Calculated properties

r2SCAN molecular dynamics predicts that a struck C lattice atom in hexagonal SiC (space group P6$_{3}$mc, hexagonal) (4H polytype, on one of the polytype's inequivalent sites, bonded to 4 Si, 192-atom cell at 0 K, kicked about 3° off [11-20], 36° from pointing at a bonded neighbour, on a line that passes 0.2 Å from the C atom 3.1 Å ahead, one trajectory after a recoil of 20.6 eV) has a PKA displacement magnitude Δr(t = 271.43 fs) of 2.39 Å.